Simulation summary

crystal  system  method  remark  E<sub>seg</sub> relative to a substitutional site in bulk Mo (negative if bound) [eV]
bcc Mo Σ5 (210)[001] symmetrical tilt grain boundary with Pd impurity  solute on the most highly compressed Mo site, 0.89 nm² of boundary per solute atom  DFT-r2SCAN  this method missed its lab check  -0.78